Task: estimate the r2SCAN+rVV10 result for the reaction O-H* + GeCl4 + pyridine → O-GeCl3* + pyridine·HCl (first ligand exchange) on α-cristobalite SiO$_{2}$(101) surface with 4.9 single silanol groups/nm² (1.63 nm² supercell) (remark: not checked against measurements).
Answer: energy of co-adsorbing both molecules before reaction, negative if bound -1.40 eV, ΔE from infinitely separated reactants to infinitely separated products -0.33 eV, reaction energy ΔE at the best site sampled, with reactants and products at infinite separation -0.53 eV, energy change on going from infinitely separated reactants to surface-bound products, before any desorb -1.68 eV and gaseous product desorption energy 1.35 eV